{"formula": "AuTl2Bi", "sg": "No. 63", "xc": "r2SCAN+rVV10, with independent particles", "k_film(248 nm)": 2.32, "refractive index n of the film at 248 nm": 0.99}
{"formula": "Hg12Sb", "sg": "No. 204", "xc": "r2SCAN, with independent particles", "k_film(248 nm)": 2.09, "refractive index n of the film at 248 nm": 0.71}
{"formula": "BaAu4Cd4", "sg": "No. 137", "xc": "r2SCAN, with independent particles", "k_film(248 nm)": 1.71, "refractive index n of the film at 248 nm": 1.22}
{"formula": "ZrCr6Si6", "sg": "No. 191", "xc": "r2SCAN, with independent particles", "k_film(248 nm)": 2.46, "refractive index n of the film at 248 nm": 2.80}
{"formula": "NiSeO4", "sg": "Cmcm", "xc": "r2SCAN+U with the gap of HSE06, with independent particles", "k_film(248 nm)": 0.01, "refractive index n of the film at 248 nm": 2.20}
{"formula": "VCr", "sg": "Pm-3m", "xc": "r2SCAN, with independent particles", "k_film(248 nm)": 3.68, "refractive index n of the film at 248 nm": 1.20}
{"formula": "LaMgBi2", "sg": "No. 129", "xc": "r2SCAN+rVV10, with independent particles", "k_film(248 nm)": 2.68, "refractive index n of the film at 248 nm": 1.38}
{"formula": "CaC2-III", "sg": "C2/m", "xc": "r2SCAN with the gap of HSE06, with independent particles", "k_film(248 nm)": 0.30, "refractive index n of the film at 248 nm": 2.46}
{"formula": "FeCo5Ga2", "sg": "No. 139", "xc": "r2SCAN, with independent particles", "k_film(248 nm)": 1.93, "refractive index n of the film at 248 nm": 1.73}
{"formula": "Ti2CuIn", "sg": "No. 123", "xc": "r2SCAN, with independent particles", "k_film(248 nm)": 2.65, "refractive index n of the film at 248 nm": 2.52}
{"formula": "NiIrO4", "sg": "No. 65", "xc": "r2SCAN, with independent particles", "k_film(248 nm)": 0.87, "refractive index n of the film at 248 nm": 2.14}
{"formula": "Pt5AgP", "sg": "No. 123", "xc": "r2SCAN, with independent particles", "k_film(248 nm)": 1.88, "refractive index n of the film at 248 nm": 1.77}
{"formula": "FeSb2O6", "sg": "No. 136", "xc": "r2SCAN, with independent particles", "k_film(248 nm)": 0.63, "refractive index n of the film at 248 nm": 2.19}
{"formula": "Sc2HfSe4", "sg": "No. 12", "xc": "r2SCAN, with independent particles", "k_film(248 nm)": 1.64, "refractive index n of the film at 248 nm": 2.60}
{"formula": "NiTe2O5", "sg": "No. 62", "xc": "r2SCAN+U with the gap of HSE06, with independent particles", "k_film(248 nm)": 0.58, "refractive index n of the film at 248 nm": 2.69}
{"formula": "Ta2Os5SiB2", "sg": "No. 127", "xc": "r2SCAN, with independent particles", "k_film(248 nm)": 2.90, "refractive index n of the film at 248 nm": 2.94}
{"formula": "B2 ScAl", "sg": "No. 221", "xc": "r2SCAN, with independent particles", "k_film(248 nm)": 1.78, "refractive index n of the film at 248 nm": 1.56}
{"formula": "La3Sb2S", "sg": "No. 70", "xc": "r2SCAN+rVV10, with independent particles", "k_film(248 nm)": 1.67, "refractive index n of the film at 248 nm": 2.22}
{"formula": "Li2Mn2Si2O7", "sg": "Ama2", "xc": "r2SCAN+U+rVV10 with the gap of HSE06, with independent particles", "k_film(248 nm)": 0.01, "refractive index n of the film at 248 nm": 1.85}
{"formula": "SmNi2Ge2", "sg": "I4/mmm", "xc": "r2SCAN, with independent particles", "k_film(248 nm)": 2.02, "refractive index n of the film at 248 nm": 2.53}
{"formula": "V6MnSi", "sg": "Pm-3", "xc": "r2SCAN, with independent particles", "k_film(248 nm)": 3.10, "refractive index n of the film at 248 nm": 1.79}
{"formula": "double perovskite Ba2NiMoO6", "sg": "Fm-3m", "xc": "r2SCAN+U with the gap of HSE06, with independent particles", "k_film(248 nm)": 1.64, "refractive index n of the film at 248 nm": 3.23}
{"formula": "schafarzikite (FeSb2O4)", "xc": "r2SCAN+U with the gap of HSE06, with independent particles", "k_film(248 nm)": 0.98, "refractive index n of the film at 248 nm": 2.56}
{"formula": "CuMgInTe3", "sg": "Cm", "xc": "r2SCAN with the gap of HSE06, with independent particles", "k_film(248 nm)": 1.82, "refractive index n of the film at 248 nm": 2.61}
{"formula": "Sr2Ru3O8", "sg": "No. 12", "xc": "r2SCAN with the gap of HSE06, with independent particles", "k_film(248 nm)": 0.79, "refractive index n of the film at 248 nm": 2.51}
{"formula": "CuMg2AlSe4", "sg": "No. 121", "xc": "r2SCAN with the gap of HSE06, with independent particles", "k_film(248 nm)": 0.70, "refractive index n of the film at 248 nm": 2.58}
{"formula": "BiRuO4", "sg": "C2/c", "xc": "r2SCAN with the gap of HSE06, with independent particles", "k_film(248 nm)": 1.01, "refractive index n of the film at 248 nm": 2.14}
{"formula": "Ba3Al2Sn2", "sg": "Immm", "xc": "r2SCAN+rVV10, with independent particles", "k_film(248 nm)": 2.03, "refractive index n of the film at 248 nm": 1.34}
{"formula": "Ni2Te3O8", "sg": "No. 15", "xc": "r2SCAN+U with the gap of HSE06, with independent particles", "k_film(248 nm)": 0.42, "refractive index n of the film at 248 nm": 2.76}
{"formula": "Pd", "sg": "Fm-3m", "xc": "r2SCAN, with independent particles", "k_film(248 nm)": 2.07, "refractive index n of the film at 248 nm": 1.21}
{"formula": "LaScSi", "sg": "No. 139", "xc": "r2SCAN, with independent particles", "k_film(248 nm)": 1.98, "refractive index n of the film at 248 nm": 2.08}
{"formula": "Ti2ZnIn", "sg": "No. 123", "xc": "r2SCAN, with independent particles", "k_film(248 nm)": 2.28, "refractive index n of the film at 248 nm": 2.55}